Computed values

We ran r2SCAN on La₅ZnSn₃ in P6₃/mcm and found that its volume is 31.6 Å³ per atom.

When Ta₂Nb₅Au in I4/mmm is calculated with r2SCAN, the volume is 17.8 Å³ per atom.

When LaRh2Pd3 in Cmmm is calculated with r2SCAN, the volume is 17.9 Å³ per atom.

When Y2Cu2Si in C2/c is calculated with r2SCAN, the volume is 18.9 Å³ per atom.

We ran r2SCAN+rVV10 on C₁₅H₁₀N₂S in P1̄ and found that its volume is 10.3 Å³ per atom.

When Yb5Co4Ge10 in P4/mbm is calculated with r2SCAN, the volume is 17.5 Å³ per atom.

When Mg₃Pt₂AuGa₃ in P6̄2m is calculated with r2SCAN, the volume is 16.9 Å³ per atom.

When Ni₂FePaO₆ in R3 is calculated with r2SCAN+U, the volume is 11.3 Å³ per atom.

When Li2Sc2NiPdPb2 in P-4m2 is calculated with r2SCAN, the volume is 17.1 Å³ per atom.

When FrCuBr₃ in I4/mmm is calculated with r2SCAN+rVV10, the volume is 30.4 Å³ per atom.

When Sr₅SiO₄Br₆ in C2/c is calculated with r2SCAN, the volume is 24.1 Å³ per atom.

We ran r2SCAN+rVV10 on C₇H₅N₅O₃ in Pnma and found that its volume is 10.2 Å³ per atom.

We ran r2SCAN+rVV10 on Ag3AsSe4 in Pmn21 and found that its volume is 24.6 Å³ per atom.

When La₄In₃Sn in Pmm2 is calculated with r2SCAN, the volume is 33.0 Å³ per atom.

We ran r2SCAN+rVV10 on FrCdCmSe₃ in Cmcm and found that its volume is 32.6 Å³ per atom.

We ran r2SCAN on La₂Pd₃AuSi₄ in P4̄m2 and found that its volume is 18.6 Å³ per atom.